Formula  System  Theory  Remark  Co 2p3/2 BE (vs. EF, one-point calibration to experiment) [eV]
clean (0001) surface of cobalt  surface Co atom (bonded to 9 Co, and to C of the adsorbate; level with the adsorbate-free surface's top heavy atom) beside intact adsorbed PhSH, coverage 1.19 × 10¹⁴ cm⁻²  r2SCAN ΔSCF on r2SCAN+rVV10 geometries  its lab check passed, but had no case like this; its calibration, in a metal, may not carry over; at best metastable, as a reacted form is lower; about the mean of a spin-split line  778.31